First-principles data

1. wurtzite AlN, boron–yttrium defect pair (B_Al–Y_Al), charge +1, spin 1/2, about Cs symmetry, nucleus: N with 3 Al at 1.91 to 1.94 Å and 1 Y at 2.96 Å, with the most spin: r²SCAN on HSE06 geometries (remark: in a test radical the isotropic part was over 25% off the all-electron value) ¹⁴N Fermi contact hyperfine constant 47.6 MHz, axial part b of the ¹⁴N hyperfine interaction (A∥ = a_iso + 2b) 36.0 MHz